Simulation summary

Formula, Space group, System, Functional, Harmonic wavenumber [cm-1], "Harmonic wavenumber (64-site cell, one k-point) [cm-1]", Harmonic wavenumber (¹³C in place of ¹²C at the defect's C) [cm-1], Harmonic wavenumber (³⁰Si in place of ²⁸Si at a Si 1.89 Å from the defect's C) [cm-1]
diamond cubic Si, Fd-3m, "C on Si's site next to Sb on Si's site, charge -1, Cs but nearly C3v symmetry, local vibrational mode: the 2nd highest of 2", r2SCAN, 750, 710, 727, 747